Computed values

According to r2SCAN+U, tetragonal Li2MnO4Sn (P4122) has a formation energy per atom of -2.07 eV atom⁻¹.